Computed values

Within one-shot HSE06 on r²SCAN+rVV10 orbitals and geometries, a free-standing (011) film of 8 cation layers cut from polar orthorhombic (Pca21) ZrO2 (polar axis c, 1×2 cell, with 1 × (F⁻ added on the positive face and O replaced by F on the negative face) per 76 Å² cell) (remark: not checked against measurements; includes the effect of the field from its faces' net charge; the bare film is only metastable; it may have no barrier to the lower form; only metastable) is found to have an energy change from the bare film (per pair of charges put on the faces, taking up HF and giving off H2O, negative if favorable) of -4.480 eV.

Within one-shot HSE06 on r²SCAN+rVV10 orbitals and geometries, a freestanding HfO$_2$ membrane with (011) faces and 8 cation layers, derived from the polar oIII polymorph (Pca2_1) (polar axis [001], F-substituted surfaces, 3 O per 37 Å² on each face exchanged for 2 F apiece) (remark: not checked against measurements; includes the effect of the field from its faces' net charge; the bare film is only metastable) is found to have an energy change from the bare film (per O replaced by 2 F, taking up HF and giving off H2O, negative if favorable) of -1.872 eV.

Within PBEsol on r²SCAN+rVV10 geometries, a freestanding Hf$_{0.5}$Zr$_{0.5}$O$_2$ membrane with (101) faces and 8 cation layers, derived from the polar oIII polymorph (Pca2_1) (polar c axis, layer-by-layer Hf/Zr ordering, coverage of 4 H$_2$O on each face with 1 H⁺ relocated from the positive to the negative face, both per 37 Å²) (remark: not checked against measurements; the bare film is only metastable) is found to have an energy change from the bare film (per cell, taking up H2O, negative if favorable) of -11.127 eV.